Calculated properties

monoclinic MgNi2Cl6 (C2/m) by r²SCAN+rVV10 => mean distance from the Ni site to its 6 nearest neighbours 2.400 Å
monoclinic Ba4CuNiF12 (C2/m) by r2SCAN => mean distance from the Ni site to its 6 nearest neighbours 1.985 Å